Q: What does DFT (r2SCAN) give for triclinic Pt4BiSr4O11 (P-1, No. 2)?
A: The ΔH_f is -1.77 eV/atom.

Q: What does r²SCAN+U give for tetragonal CrIn2MgF6 (I4/mmm, No. 139)?
A: The ΔH_f is -2.62 eV/atom.

Task: estimate the DFT (r2SCAN) result for Ce2CrRhP2O2 (P-4m2).
Answer: ΔH_f -2.19 eV/atom

Q: What does r²SCAN+rVV10 give for rhombohedral ErTb3K4S8 (R-3m, No. 166)?
A: The ΔH_f is -2.20 eV/atom.

Task: estimate the DFT (r2SCAN) result for hexagonal Al3Ir (P63/mmc, No. 194).
Answer: ΔH_f -0.74 eV/atom

Q: What does r²SCAN+rVV10 give for monoclinic NpThCa2As4 (P2/m, No. 10)?
A: The ΔH_f is -1.46 eV/atom.

Q: What does DFT (r2SCAN) give for orthorhombic CuCo3Hf8 (C222, No. 21)?
A: The ΔH_f is -0.17 eV/atom.

Task: estimate the DFT (r2SCAN) result for cubic Co6Y12Te (Im-3, No. 204).
Answer: ΔH_f -0.21 eV/atom

Q: What does DFT (r2SCAN) give for monoclinic AmCaBaSbO6 (C2/c, No. 15)?
A: The ΔH_f is -2.69 eV/atom.

Q: What does r²SCAN+U give for trigonal Fe4Rb2O7 (P-31m, No. 162)?
A: The ΔH_f is -1.73 eV/atom.

Q: What does r²SCAN+rVV10 give for tetragonal ThNAt (P4/nmm, No. 129)?
A: The ΔH_f is -1.94 eV/atom.

Q: What does DFT (r2SCAN) give for tetragonal ZnPt4La2As3 (P-4m2, No. 115)?
A: The ΔH_f is -1.01 eV/atom.

Q: What does r²SCAN+rVV10 give for Pr(HPO3)(H2PO2)·2H2O (P212121)?
A: The ΔH_f is -1.71 eV/atom.

Q: What does DFT (r2SCAN) give for monoclinic In2Ag4Sr3 (C2/m, No. 12)?
A: The ΔH_f is -0.35 eV/atom.

Task: estimate the DFT (r2SCAN) result for tetragonal PtPd2MgB (P4/mmm, No. 123).
Answer: ΔH_f -0.51 eV/atom

Q: What does r²SCAN+U give for orthorhombic PuUY2O8 (Pmmm, No. 47)?
A: The ΔH_f is -3.70 eV/atom.

Task: estimate the r²SCAN+rVV10 result for monoclinic HoLa2Tl3S6 (C2/m, No. 12).
Answer: ΔH_f -1.73 eV/atom

Task: estimate the DFT (r2SCAN) result for monoclinic Au6Ag2Pd (C2/m, No. 12).
Answer: ΔH_f -0.02 eV/atom

Task: estimate the DFT (r2SCAN) result for tetragonal NbZr2Si2 (P4/mbm, No. 127).
Answer: ΔH_f -0.91 eV/atom

Q: What does DFT (r2SCAN) give for orthorhombic ReYbO3 (Pnma, No. 62)?
A: The ΔH_f is -2.31 eV/atom.

Q: What does DFT (r2SCAN) give for orthorhombic Sn3Ni4Y2 (Cmce, No. 64)?
A: The ΔH_f is -0.45 eV/atom.

Q: What does DFT (r2SCAN) give for tetragonal AlNi14Ge (P4/mmm, No. 123)?
A: The ΔH_f is -0.14 eV/atom.

Task: estimate the r²SCAN+rVV10 result for monoclinic Sb2Te2O7 (C2/m, No. 12).
Answer: ΔH_f -1.19 eV/atom

Q: What does r²SCAN+rVV10 give for tetragonal C8H9BCuF6N4 (P4/nbm, No. 125)?
A: The ΔH_f is -0.76 eV/atom.